When Ga3Re(NO2)4(NO3)16 (P1) is calculated with r2SCAN+rVV10, the atomic volume is 12 Å³/atom.